DFT results

PBEsol predicts that stannite silver zinc tin sulfide (+1% biaxial strain in the (110) plane, other dimensions held) has an energy relative to the unstrained cell of 2.070 meV/atom and a mean in-plane stress, positive in tension of 1.458 GPa. PBEsol gives Sc2Ti2BiSb (I4mm, tetragonal) a lowest optical phonon at the zone centre (negative if imaginary) of 81.88 cm⁻¹. PET-MAD-S 1.6+D3(BJ) (machine-learned potential) gives Ba2SrS3 (P-3m1, trigonal) a volume of 30.7 Å³/atom. r2SCAN gives Ru5Ni (P-6m2) a density of states within about 0.2 eV of the Fermi level of 0.927 states/eV per atom, a Drude plasma energy (mean over directions) of 7.180 eV, a Drude plasma energy (in the basal plane) of 7.642 eV, a Drude plasma energy (along c) of 6.153 eV, a resistivity times mean free path, ρλ (mean over directions) of 5.500 10⁻¹⁶ Ω m² and a resistivity times mean free path, ρλ (in the basal plane) of 4.978 10⁻¹⁶ Ω m². mBEEF predicts that NaMgTeI (P3m1, trigonal) has a volume of 33.6 Å³/atom. WC gives scandium arsenate (P21/c, monoclinic) a mean electron effective mass of 0.50 m_e. HSE06 predicts that Cs2GeCl4Br2 (I4/mmm, tetragonal) has a lattice constant a of 7.624 Å, a lattice constant c of 10.47 Å, a density of 3.493 g/cm³ and a mean distance to the nearest neighbour of 2.674 Å. HSE06 predicts that Ta2Nb3TiC6 (P3m1) (remark: doubtful: it includes the strain energy of another functional's geometry) has a formation energy of -0.78 eV/atom. HSE06 predicts that lithium thiophosphate (I-42m, tetragonal) (remark: doubtful: it includes the strain energy of another functional's geometry) has a formation energy of -1.04 eV/atom. PBEsol+SOC gives Ni3N (P-6m2) a net magnetic moment of 0.14 μB/atom. BEEF-vdW predicts that SrCaBi3 (C2/c) has a volume of 35.8 Å³/atom. TPSS predicts that PdAg7 (Fm-3m, cubic) (on the lattice of PdZn7) has a density of states within about 0.2 eV of the Fermi level of 0.230 states/eV per atom.